First-principles data

crystal, symmetry, theory, remark, formation enthalpy [eV per atom]
YNa₂SbTe₄, P2/m, r²SCAN, -, -1.06
Ba3SrCl4Br4, I4mm, r²SCAN, -, -2.77
SnInAgZr, Pmmm, HSE06, doubtful: it includes the strain energy of another functional's geometry, -0.30
Cu₂SiSe₃, Imm2, AM05, doubtful: it includes the strain energy of another functional's geometry, -0.27
Ag₅Cr, Cmmm, PBEsol, doubtful: it relaxed to a cell whose proportions differ from the given one's by over 8%, 0.21
Sn₃Ga₂Ba, P6/mmm, WC, doubtful: it includes the strain energy of another functional's geometry, -0.27
Al₂ZnCdLa, I4̄m2, BLYP, -, -0.41
SrGe₂Cl₆, C2/m, r2SCAN+rVV10, -, -1.53
Pb₃GaIn₂Zn₂Sr₂, C2, N12, -, -0.12
Zn₃Zr₂Si, Pmm2, r²SCAN, -, -0.47
PdCaSb₂O₆, R3, WC, -, -1.36
BiMgSbF₁₂, P1, vdW-DF2, -, -2.49
AlHf₂Zr₃C₂, P3m1, HSE06, doubtful: it includes the strain energy of another functional's geometry, -0.67
WTiV2C4, Pmm2, MS2, doubtful: it includes the strain energy of another functional's geometry, -0.07
HCoO₂, Cmc2₁, LDA, doubtful: it includes the strain energy of another functional's geometry, -1.32
Au₂AgNa₃C₆, C2/m, PBEsol, -, 0.37
Bi₂TiZr₃P₂, P3m1, LDA, -, -1.04
Ba₄Se₂STe, Pmmm, LDA, -, -2.04
SrHN, Cmcm, r²SCAN, -, -0.81
HfSc₂SrO₆, P3̄m1, r²SCAN, -, -3.58
TlRbTe, R3m, LDA, doubtful: it includes the strain energy of another functional's geometry, -0.56
MoTi₂Si, Ama2, HSE06, -, -0.49
MnIr2Ga, Fm-3m, MS-B86bl, -, -0.42
RuV₂, P3̄m1, RPA@r2SCAN, -, -0.34